- intermediate in the aqueous cleavage of the Al-N bond of AlCl2(H2O)-NHAl(OH)2(H2O) (a cluster model of AlN) by H2O2 (keeping its O-O bond), 3 further explicit waters, etchant at 1 mol/L, a path on which the metal first binds the new group; at this point: with the bond whole and a new group other than water on the metal: B3LYP-D4/C-PCM aluminum–nitrogen separation along the bond to the leaving group 1.982 Å
- TS1 for Al-N cleavage of AlCl2(H2O)-NHAl(OH)2(H2O) (AlN cluster model) by aqueous F⁻, 3 further explicit waters, etchant at 1 mol/L, a path on which the metal first binds the new group; at this point: Al-F forms and 2 H transfers: B3LYP-D4/C-PCM aluminum–nitrogen separation along the bond to the leaving group 1.902 Å, absolute value of the imaginary frequency 161 1/cm, r(Al–F, forming) 2.547 Å, angle between the forming bond and the leaving-group bond 77 degrees